Computed values

Within rev-vdW-DF2//r2SCAN+rVV10, the reaction 1/2 O2(g) → O(surface) on initially unpassivated 4H-SiC(112̄0) with 14.9 nm⁻² adsorbed O (1.07 nm^2 surface supercell) (remark: r2SCAN+rVV10 missed its lab check on metals; a lower structure may exist; a rebuilt layer, which a real surface needn't reach) is found to have an average reaction energy from zero to this coverage of -3.85 eV and a coverage-averaged reaction energy, 7.5 nm⁻² → this coverage of -3.41 eV.
The reaction H2S(g) → S(surface) + H2(g) on initially clean Si(100)-p(2×2) with buckled dimers after adsorption of 13.5 S atoms per nm² (1.18 nm^2 surface supercell) was studied in HSE06//r2SCAN+rVV10 (remark: r2SCAN+rVV10 missed its lab check on metals; a rebuilt layer, which a real surface needn't reach), where its average reaction energy from zero to this coverage equals -1.14 eV.
The reaction H2O(g) → O(surface) + H2(g) on Rh(111) surface carrying 5.4 adsorbed oxygen atoms per nm², with no termination before adsorption (0.75 nm^2 surface supercell) was studied in RPBE//r2SCAN+rVV10 (remark: r2SCAN+rVV10 missed its lab check; r2SCAN+rVV10's magnetism here may be an artefact), where its average reaction energy from zero to this coverage equals 0.77 eV.
Within rev-vdW-DF2//r2SCAN+rVV10, the reaction 1/2 H2(g) → H(surface) on initially bare Ir(111), after adsorbing 15.7 H per nm² (0.76 nm² cell) (remark: r2SCAN+rVV10 missed its lab check) is found to have an average reaction energy from zero to this coverage of -0.45 eV and a coverage-averaged reaction energy, 11.8 nm⁻² → this coverage of -0.43 eV.
Within HSE06//r2SCAN+rVV10, the reaction 1/2 O2(g) → O(surface) on Ge(111):Cl (1 ML Cl on the top Ge atoms) after adsorption of 7.2 O per nm² (1.25 nm^2 surface supercell) (remark: r2SCAN+rVV10 missed its lab check on metals; a rebuilt layer, which a real surface needn't reach) is found to have an average reaction energy from zero to this coverage of -2.03 eV and a coverage-averaged reaction energy, 2.4 nm⁻² → this coverage of -2.20 eV.